Simulation summary

optB86b-vdW predicts that BaLuP2O8 [P-3m1] (-1% biaxial strain in the (0001) plane) has a calculated energy gap of 0.0 eV. PET-OMat-S (machine-learned potential) predicts that Pt7Li3 [C2/m] (remark: without LO-TO splitting) has a highest phonon wavenumber at q = 0 (without LO–TO splitting) of 396 cm-1. vdW-DF-cx predicts that Fe4STe3 [P4mm] (remark: doubtful: it includes the strain energy of another functional's geometry) has a heat of formation of 0.0 eV per atom. PET-OMAD-S (machine-learned potential) predicts that Na2SnBrI3 [I4mm] has an atomic volume of 42 A^3/atom. DFT-LDA gives L12 Ni3Fe [Pm-3m] (+4.5% biaxial strain in the (111) plane) a DOS within ~0.2 eV of E_F of 0.798 states/eV per atom, a spin polarization around the Fermi energy of -60.72 % and a largest single-site spin moment (m_max) of 2.825 μB. When unstrained Ni3Fe (Cu3Au type (L1_2), Pm-3m) is measured, the ordered moment is 2.97 μB (for Fe, 298 K, neutron diffraction and magnetization). HLE17 gives InAl5P2As4 [P3m1] (-1.5% biaxial strain in the (0001) plane, other dimensions held) a harmonic mean of the directional hole effective masses of 0.340 m₀ and an optical transition energy (median) of 5.190 eV. r2SCAN meta-GGA predicts that Sc2MoO6 [I-42m] (on the lattice of Lu2MoO6) has a C33 of 186.2 GPa, a C44 of 28.48 GPa, an isotropic Poisson ratio (VRH) of 0.308, a speed of sound (longitudinal, polycrystalline) of 6.175 km/s, a transverse sound velocity v_t of the polycrystalline aggregate of 3.251 km/s and an elastic Debye temperature θ_D of 453.7 K. LAK gives MgZnO2 [I-42d] (+1.5% biaxial strain in the (001) plane, other dimensions held) an electron effective mass of 0.31 m₀. HSE06 hybrid DFT predicts that Na2InH5 [P4/mmm] has a calculated minimum direct energy gap of 1.719 eV and a harmonic mean of the directional hole effective masses of 0.714 m₀. DFT (PBEsol) predicts that In5AlP4Sb2 [Cm] (+1% uniaxial strain along [010], other dimensions held) has an E_strain of 0.844 meV atom⁻¹ and an axial stress under uniaxial loading (tensile positive) of 1.000 GPa. evGW@r2SCAN predicts that Y2SeO6 [I-42m] has a calculated energy gap of 7.4 eV. SevenNet-l3i5 (machine-learned potential) predicts that SrPtNi4 [P-6m2] has a C44 of 67.03 GPa, an isotropic Poisson ratio (VRH) of 0.310, a speed of sound (longitudinal, polycrystalline) of 4.677 km/s, a transverse sound velocity v_t of the polycrystalline aggregate of 2.456 km/s and an elastic Debye temperature θ_D of 326.2 K. DFT (PBEsol) gives Ta5Ag3 [C2/m] (+0.8% biaxial strain in the (010) plane) a DOS within ~0.2 eV of E_F of 0.848 states/eV per atom, an E_strain of 1.858 meV atom⁻¹ and an average in-plane stress (σ_xx + σ_yy)/2 (tensile > 0) of 2.322 GPa. HSE06 hybrid DFT gives Co4AsP3O4 [Cm] a calculated minimum direct energy gap of 2.224 eV. PBEsol+DMFT gives Hf2ZrNi4Ge2Si2 [Immm] a largest lasting magnetic moment of any d shell in the paramagnetic regime of 0.045 μB, a largest instantaneous d-shell magnetic moment of 1.004 μB and a QP mass enhancement of 1.157. HSE06 hybrid DFT predicts that GaAl4N5 [I4/m] has a heat of formation of -1.1 eV per atom. GFN1-xTB (tight binding) predicts that CoNiSi2 [Pmc2_1] has an atomic volume of 13 A^3/atom. TM gives TaNb2Si2 [P4/mbm] (+1.6% biaxial strain in the (110) plane, other dimensions held) a DOS within ~0.2 eV of E_F of 0.619 states/eV per atom. OFR2 predicts that Ce2N2Cl5 [Cmmm] (at 4 GPa) (remark: doubtful) has a DOS within ~0.2 eV of E_F of 0.917 states/eV per atom. MACE-MPA-0 (machine-learned potential) predicts that Ti3Ni5 [Cmmm] (remark: doubtful: it relaxed to a cell whose proportions differ from the given one's by over 8%) has a Voigt–Reuss–Hill shear modulus of 40.35 GPa, a VRH-averaged elastic modulus E of 111.2 GPa, an isotropic Poisson ratio (VRH) of 0.378, a speed of sound (longitudinal, polycrystalline) of 5.362 km/s, a transverse sound velocity v_t of the polycrystalline aggregate of 2.375 km/s and an elastic Debye temperature θ_D of 342.2 K. DFT (PBEsol) gives CsZn2I5 [C2] a lowest zone-center optical phonon frequency (negative if imaginary) of 22.38 cm-1, a ⟨ε_∞⟩ of 4.077 and a direction-averaged n(0) of 2.019. DFT-LDA gives MnPt2Sb [Fm-3m] a magnetization M of 1.0 Bohr magnetons per atom. mBEEF predicts that Ru2PtNiAl4 [P4mm] has a DOS within ~0.2 eV of E_F of 0.349 states/eV per atom. PET-OMat-S (machine-learned potential) predicts that Ta2V4FeIr [Pm] (+0.5% uniaxial strain along [010]) has an E_strain of 0.333 meV atom⁻¹ and an axial stress under uniaxial loading (tensile positive) of 1.502 GPa. HSE06 hybrid DFT predicts that In3NSb2 [Cm] has a calculated energy gap of 0.0 eV. r2SCAN meta-GGA gives bismuth orthotantalate (BiTaO4) [I4_1/amd] a B_0 of 128 GPa. rev-vdW-DF2 predicts that Mo3S5Se [R3] has an atomic volume of 19 A^3/atom. PET-OMAD-S (machine-learned potential) predicts that Sc3InAl2N6 [Amm2] (+2.4% uniaxial strain along [010]) has an atomic volume of 11 A^3/atom. TASK gives Pb3Cd2S5 [I4/mmm] a harmonic mean of the directional hole effective masses of 0.303 m₀. DFT-LDA gives Ba2PtIrSb2 [P-6m2] a DOS within ~0.2 eV of E_F of 0.937 states/eV per atom, a Voigt–Reuss–Hill shear modulus of 24.56 GPa, a VRH-averaged elastic modulus E of 66.51 GPa, a C11 of 143.2 GPa, a C12 of 109.2 GPa and a C13 of 42.10 GPa. HSE06 hybrid DFT predicts that Pb3Be3S2Se4 [Cm] (+1.5% uniaxial strain along [010]) has a calculated minimum direct energy gap of 1.965 eV and an optical transition energy (median) of 5.216 eV. HSE03+SOC gives W2MoCo2Si4 [P3m1] a calculated energy gap of 0.0 eV.